We ran r2SCAN+rVV10 on a parallel bilayer of BN in Ab Ab stacking (at -2% biaxial strain, sites lettered from the bottom, anions in capitals) (remark: not checked against measurements) and found that its energy relative to Ab Bc stacking is 26.45 meV per unit cell and its interlayer distance between facing atomic planes is 3.554 Å.